| compound | theory | remark | result |
|---|---|---|---|
| gas-phase reaction GaH2(iPr) → GaH2 + iPr | a collision-limit estimate on ωB97M(2)//PBE0-D3(BJ) | not checked against measurements | log10 of an upper bound on the high-pressure rate constant in s⁻¹ at 200 °C -12.6; log10 of an upper bound on the high-pressure rate constant in s⁻¹ at 300 °C -7.2; log10 of an upper bound on the high-pressure rate constant in s⁻¹ at 400 °C -3.4 |
| gas-phase dissociative ionization e⁻ + LaCl3(NHMe2) → LaCl3⁺ + HNMe2 + 2 e⁻ | PBE0-D3(BJ)//ωB97X-D3(BJ) | not checked against measurements | thermochemical threshold E$_{th}$(0 K) 11.37 eV |